Calculations on Ti(CH3CH(CH3)O)(NH)* → Ti(NH)* + CH3CH(CH3)O* on the N/Ti-terminated TiN(100) surface with rev-vdW-DF2 yield a breaking Ti-O bond distance at the TS of 3.08 Å, a ν_imag of the transition state (magnitude, slab frozen) of 55 cm^-1, a Bader charge on the adsorbate in the transition state (net) of -0.43 e and a ZPE correction to E_a,fwd of -0.05 eV.